First-principles data

| crystal | space group | method | formation enthalpy [eV/atom] |
|---|---|---|---|
| K2RuSnH6 | Fm-3m | r²SCAN | -0.06 |
| Zr$_2$CN | P6$_3$/mmc, No. 194 | r²SCAN | -1.35 |
| Ba$_3$GaN$_3$HF | P$\bar{1}$, No. 2 | r²SCAN | -1.27 |
| YScO$_2$(O$_2$) | Cm, No. 8 | r²SCAN | -3.16 |
| InSi2P | Pca21 | r2SCAN+rVV10 | -0.13 |
| Mn$_3$TaO$_8$ | Immm, No. 71 | HSE | -2.05 |
| LiCaMgAlS$_4$ | Pc, No. 7 | GGA-PBEsol | -1.48 |
| Tl$_2$RuO$_4$ | Pnma, No. 62 | r²SCAN | -0.89 |